Computed values

Q: What does PBEsol on rescaled r2SCAN geometries (VASP) give for Al_Sc at the (111) APB in scandium trialuminide [Pm-3m] (shift vector (1/2)[1-10], taking its bulk site as zero) (remark: not checked against measurements; the reference site may not be converged)?
A: The segregation energy at a site with 11 aluminum and 1 scandium neighbours, 1.2 Å from the fault centre is -0.735 eV and the E_seg (3.5 Å from the fault midplane, coordinated by 12 Al) is -0.170 eV.

Task: estimate the PBEsol on rescaled r2SCAN geometries (VASP) result for O substituting for C at an intrinsic stacking fault (ISF) on (111) in carbon [Fd-3m] (q = 0, with respect to the same defect in the bulk) (remark: not checked against measurements).
Answer: E_site at d = 0.3 Å from the fault center (hexagonal layer) -0.370 eV and E_site at d = 1.8 Å from the fault center (hexagonal layer) -0.112 eV

Task: estimate the RPBE on rescaled PBEsol geometries result for the Co impurity on the (111) surface of copper [Fm-3m] (unreconstructed stepped (332) slab, type-B close-packed step edge with a triangular microfacet, terraces 11.7 Å across, 7.6 Å of step per Co impurity, with Co on an outermost-layer Cu site at the centre of the terrace taken as zero) (remark: not checked against measurements).
Answer: site energy of the solute embedded in the step edge in place of one copper atom 0.17 eV, relative energy of the solute on a first-layer Cu lattice site at the base of the step -0.13 eV and energy of the adatom site at the step, with the extra Cu atom at its bulk chemical potential 0.63 eV

Q: What does PBEsol on rescaled r2SCAN geometries (VASP) give for He in an interstitial site at the intrinsic (111) stacking fault in elemental silver [Fm-3m] (relative to the most stable bulk site) (remark: not checked against measurements)?
A: The E_seg (0.0 Å from the fault midplane, coordinated by 6 Ag) is -0.052 eV.